formula; symmetry; functional; DOS near EF (about ±0.4 eV) [states/eV per atom]
Ti2Pt3Ni3; Pmmm; vdW-DF2; 0.674